Calculations on Zr<sub>5</sub>WZn<sub>2</sub> (I4/mmm) with PBEsol yield a lowest optical phonon at the zone centre (negative if imaginary) of 73.05 cm⁻¹.